Calculated properties

compound, symmetry, case, functional, result
rhombohedral CuRu3Ta2Ti2, "R3m, #160", -, MACE-MPA-0 (machine-learned potential), E_form -0.38 eV/atom
Pt2Ni5, C2/m, "(100) surface, 7.9 Å film", PBEsol+DMFT, largest local d moment surviving at long times in the paramagnet 0.738 μB; max. d-shell μ_inst 1.064 μB; quasiparticle mass renormalization 2.724
SrRh2P2, P3221, "neutral Rh interstitial, 30-atom cell, from the pure elements", PBEsol, defect formation energy 1.20 eV
tetragonal IrW (110), "P4/mmm, #123", 9.7 Å film, GAM, specific surface energy 3.91 J/m²
rhombohedral NiPd3Sb8 (0001), "R-3, #148", 7.4 Å film, HSE06, vacuum work function 4.65 eV
orthorhombic Fe3Sr2O3S2, "Pbam, #55", "neutral vacant Sr site, 40-atom cell", HSE06, electronic DOS in a window of about ±0.4 eV centered on the Fermi energy 0.049 states/eV per atom; DOS spin polarization near E_F -30.58 %; net spin magnetization integrated over the cell 50 μB; maximum site-projected spin moment 3.755 μB
monoclinic GaAl3BP5, "Cm, #8", -, r2SCAN, V/N 18.5 Å3/atom
NbW2, P-3m1, -, r2SCAN, electronic DOS in a window of about ±0.4 eV centered on the Fermi energy 0.464 states/eV per atom